We ran LDA on Zr2N [R-3m] and found that its V/N is 15.7 Å^3/atom.